Computed values

With DFT-PBEsol, we obtain for Sn4SbAs2 (space group I-42m) (remark: without LO-TO splitting) a highest phonon wavenumber at q = 0 (without LO–TO splitting) of 195 1/cm.
With PET-OMat-S (machine-learned potential), we obtain for NiHfAs2 (space group P4/nmm) (remark: without LO-TO splitting) a highest phonon wavenumber at q = 0 (without LO–TO splitting) of 239 1/cm.
With DFT-PBEsol, we obtain for Hg3ZnSe4 (space group I-42m) (remark: without LO-TO splitting) a highest phonon wavenumber at q = 0 (without LO–TO splitting) of 204 1/cm.
With DFT-PBEsol, we obtain for InAlBSb3 (space group Imm2) (remark: without LO-TO splitting) a highest phonon wavenumber at q = 0 (without LO–TO splitting) of 477 1/cm.
Calculations on Hf3Ta2Se10 (space group C2/m) with rVV10 (remark: without LO-TO splitting) yield a highest phonon wavenumber at q = 0 (without LO–TO splitting) of 231 1/cm.
Calculations on Ag8Al (space group I4/mmm) with PET-OMAD-S (machine-learned potential) (remark: without LO-TO splitting) yield a highest phonon wavenumber at q = 0 (without LO–TO splitting) of 198 1/cm.
With DFT-PBEsol, we obtain for CdSn3Se4 (space group P4/mmm) (remark: without LO-TO splitting) a highest phonon wavenumber at q = 0 (without LO–TO splitting) of 147 1/cm.
Calculations on BaLa2Co (space group P-3m1) with DFT-PBEsol (remark: without LO-TO splitting) yield a highest phonon wavenumber at q = 0 (without LO–TO splitting) of 152 1/cm.
Calculations on Co3Pt4Cu (space group P4/mmm) with EAM (force field) (remark: without LO-TO splitting) yield a highest phonon wavenumber at q = 0 (without LO–TO splitting) of 245 1/cm.
With PET-OMat-S (machine-learned potential), we obtain for Cu2HgSiS3Se (space group Cm) (remark: without LO-TO splitting) a highest phonon wavenumber at q = 0 (without LO–TO splitting) of 471 1/cm.
With MACE-MPA-0 (machine-learned potential), we obtain for Cs2MgI4 (space group I4/mmm) (remark: without LO-TO splitting) a highest phonon wavenumber at q = 0 (without LO–TO splitting) of 172 1/cm.
Calculations on HfTa2C2 (space group Immm) with PET-OMAD-S (machine-learned potential) (remark: without LO-TO splitting) yield a highest phonon wavenumber at q = 0 (without LO–TO splitting) of 674 1/cm.
With DFT-PBEsol, we obtain for FeCo3Ni4 (space group R3m) (remark: without LO-TO splitting) a highest phonon wavenumber at q = 0 (without LO–TO splitting) of 303 1/cm.
Calculations on NaAgF2 (space group R-3m) with DFT-r2SCAN (remark: without LO-TO splitting) yield a highest phonon wavenumber at q = 0 (without LO–TO splitting) of 471 1/cm.
Calculations on LaRhSb2 (space group P4/nmm) with DFT-PBEsol (remark: without LO-TO splitting) yield a highest phonon wavenumber at q = 0 (without LO–TO splitting) of 190 1/cm.
Calculations on VSnS4 (space group Imma) with MACE-MPA-0 (machine-learned potential) (remark: without LO-TO splitting) yield a highest phonon wavenumber at q = 0 (without LO–TO splitting) of 309 1/cm.
Calculations on Pt2AgCu4 (space group R3m) with DFT-PBEsol (remark: without LO-TO splitting) yield a highest phonon wavenumber at q = 0 (without LO–TO splitting) of 258 1/cm.
Calculations on IrPdGe2 (space group Pmn21) with SevenNet-l3i5 (machine-learned potential) (remark: without LO-TO splitting) yield a highest phonon wavenumber at q = 0 (without LO–TO splitting) of 220 1/cm.
Calculations on Hf2ZnN (space group R-3m) with MACE-MPA-0 (machine-learned potential) (remark: without LO-TO splitting) yield a highest phonon wavenumber at q = 0 (without LO–TO splitting) of 324 1/cm.
With PET-OMat-S (machine-learned potential), we obtain for ZnSnBi2 (space group I-42d) (remark: without LO-TO splitting) a highest phonon wavenumber at q = 0 (without LO–TO splitting) of 160 1/cm.
With DFT-PBEsol, we obtain for SrMgZn2F8 (space group Cmmm) (remark: without LO-TO splitting) a highest phonon wavenumber at q = 0 (without LO–TO splitting) of 495 1/cm.
With MACE-MPA-0 (machine-learned potential), we obtain for Rh4Pt5Zn (space group P4/mmm) (remark: without LO-TO splitting) a highest phonon wavenumber at q = 0 (without LO–TO splitting) of 197 1/cm.
With PET-OMat-S (machine-learned potential), we obtain for MgHfAs2 (space group R-3m) (remark: without LO-TO splitting) a highest phonon wavenumber at q = 0 (without LO–TO splitting) of 220 1/cm.
With DFT-PBEsol, we obtain for Hf6N5 (space group C2/m) (remark: without LO-TO splitting) a highest phonon wavenumber at q = 0 (without LO–TO splitting) of 568 1/cm.
With MACE-MPA-0 (machine-learned potential), we obtain for YSiO (space group R-3m) (remark: without LO-TO splitting) a highest phonon wavenumber at q = 0 (without LO–TO splitting) of 361 1/cm.
Calculations on Sr2AlGeAs (space group P2_1/m) with PET-OMat-S (machine-learned potential) (remark: without LO-TO splitting) yield a highest phonon wavenumber at q = 0 (without LO–TO splitting) of 379 1/cm.
With SevenNet-0 (machine-learned potential), we obtain for Co4PtNi8 (space group C2/m) (remark: without LO-TO splitting) a highest phonon wavenumber at q = 0 (without LO–TO splitting) of 271 1/cm.
Calculations on MoCrC (space group P3m1) with DFT-PBEsol (remark: without LO-TO splitting) yield a highest phonon wavenumber at q = 0 (without LO–TO splitting) of 670 1/cm.
With DFT-PBEsol, we obtain for Mn2FeAs (space group F-43m) (remark: without LO-TO splitting) a highest phonon wavenumber at q = 0 (without LO–TO splitting) of 268 1/cm.
With DFT-PBEsol, we obtain for Bi3GaO6 (space group P2_1/c) (remark: without LO-TO splitting) a highest phonon wavenumber at q = 0 (without LO–TO splitting) of 544 1/cm.
With DFT-PBEsol, we obtain for Na2BaSiSe4 (space group I-42m) (remark: without LO-TO splitting) a highest phonon wavenumber at q = 0 (without LO–TO splitting) of 402 1/cm.
With PET-OMat-S (machine-learned potential), we obtain for Tl2RuCl2Br4 (space group C2/m) (remark: without LO-TO splitting) a highest phonon wavenumber at q = 0 (without LO–TO splitting) of 307 1/cm.